ωB97X-D3(BJ) predicts that gaseous CoCl2(thf)⁺ (quintet, cation of: dichloro(tetrahydrofuran)cobalt) has an energy of zero-point vibrations of 3.337 eV. ωB97X-D3(BJ) predicts that gaseous SiCl3(iPr-amd)⁺ (doublet, cation of: trichloro(N,N'-diisopropylacetamidinato)silane) has an energy of zero-point vibrations of 6.868 eV. ωB97X-D3(BJ) predicts that gaseous V(tBu)Cl3 (name: (tert-butyl)trichlorovanadium) has an energy of zero-point vibrations of 3.422 eV. ωB97X-D3(BJ) predicts that gaseous W(CO)5(PMe3) (name: pentacarbonyl(trimethylphosphine)tungsten) has an energy of zero-point vibrations of 4.288 eV. ωB97X-D3(BJ) gives gaseous ScCl3(py)⁻ (doublet, anion of: trichloro(pyridine)scandium) an energy of zero-point vibrations of 2.487 eV. ωB97X-D3(BJ) predicts that gaseous Cu(allyl)⁻ (doublet, anion of: (allyl)copper) has an energy of zero-point vibrations of 1.847 eV. ωB97X-D3(BJ) predicts that gaseous FeCpMe(CO)2⁻ (doublet, anion of: dicarbonyl(cyclopentadienyl)(methyl)iron) has an energy of zero-point vibrations of 3.659 eV. ωB97X-D3(BJ) gives gaseous CrO2(NMe2)2⁺ (doublet, cation of: bis(dimethylamido)dioxochromium) an energy of zero-point vibrations of 4.639 eV. ωB97X-D3(BJ) gives gaseous Te(NH2)(OtBu)⁺ (doublet, cation of: amido(tert-butoxo)tellurium) an energy of zero-point vibrations of 4.116 eV. ωB97X-D3(BJ) predicts that gaseous S(OH)(OtBu) (name: (tert-butoxo)(hydroxo)sulfur) has an energy of zero-point vibrations of 3.876 eV.